Computed values

freestanding (010)-oriented ZrO₂ thin film 2 cation layers thick, cut from the ferroelectric orthorhombic Pca2_1 phase, polar axis: c, adsorbed H₂O: 2 per face, cell area: 27 Å² | r²SCAN on r²SCAN+rVV10 geometries (remark: not checked against measurements) | E_rel w.r.t. monoclinic P21/c bulk and H₂O(g) at 0 K: -78.1 meV per cation
freestanding (010)-oriented Hf₀.₅Zr₀.₅O₂ thin film 2 cation layers thick, cut from the ferroelectric orthorhombic Pca2_1 phase, Ps along c, interleaved Hf and Zr atomic layers, double-sided H₂O adsorption, 2 per side per 27 Å² cell | r²SCAN on r²SCAN+rVV10 geometries (remark: not checked against measurements) | E_rel w.r.t. monoclinic P21/c bulk and H₂O(g) at 0 K: -78.0 meV per cation